Compound; Symmetry; Case; experimental value; Method; Remark; Result
Pt3Sn overlayer on Ru/Pt(111) (−2% strain, 150 °C); -; -; -; RPBE harmonic vibrations; -; metal–adsorbate stretching frequency of CO adsorbed atop 457 cm-1
Ga-doped Ge (60 nm, 4×10²⁰ cm⁻³) on P-doped Ge (1×10¹⁷ cm⁻³) annealed for 0.003 s at 850 °C; -; -; -; VASP (PBE); -; active dopant conc. (surface) 37.8 10¹⁹ cm⁻³
Al1 Ga1 Pt5 Zr1; I4mm, No. 107; -; -; DFT-r2SCAN; -; "ρ 15.73 g/cm3; cohesive energy (E_coh) 6.04 eV atom⁻¹; DOS at the Fermi level 0.147 per eV per atom"
Ir1 Pt1 Si1(100) surface; Pnma, No. 62; -; -; DFT-r2SCAN; -; E_surf 2.2 J m⁻²
GaP doped to 10^18.9 cm⁻³ with magnesium, grown at 1000 °C in 10^−2 bar of hydrogen with the anion chemical potential a fraction 0.2 of the way from the anion-poor to the anion-rich limit, and subsequently annealed at 500 °C; -; -; -; VASP (PBEsol); -; "log10 of the hole concentration in cm⁻³ 18.90; log₁₀ of the solubility C_sol in cm⁻³ 19.09; supersaturation expressed as a chemical potential difference -0.0878 eV"
Rh3 Th7; P6_3mc, No. 186; -; formation enthalpy = -757.3 kJ/mol (hexagonal, 298 K); DFT-r2SCAN; -; E_form -0.6 eV atom⁻¹
SiO2-STF at T = 345 K and P = 6 bar; -; undiluted Cl2 feed; -; VASP (PBE-D3); -; "adsorption heat 34.6 kJ/mol; guest diffusion barrier 2.36 RT; log₁₀ of Henry's constant KH in mmol/(g·bar) 1.62"
Br6 In1 K2 Na1; P2_1/c, No. 14; -; -; DFT-r2SCAN; -; average volume per atom 32 Å³ per atom
O3 Se5 W2(111) surface; Cc, No. 9; -; -; r2SCAN+rVV10; perhaps lowered by a distortion; E_surf 0.3 J m⁻²
hexagonal niobium disilicide; -; He interstitial; -; DFT-r2SCAN; -; "He binding energy (one added atom) -3.61 eV; partial atomic volume of a single added He atom 8.9 Å^3; change in the cell's net magnetic moment due to a single helium interstitial 0.00 Bohr magnetons"
Ba1 Fe2 O6 Sr1; P4/mmm, No. 123; neutral vacant O site, at the O-rich extreme; -; r2SCAN+U; -; formation energy E_f 0.5 eV
As2 Cs1 Rh2; I4/mmm, No. 139; -; -; DFT-PBE; -; magnetization M 0.0 μB per atom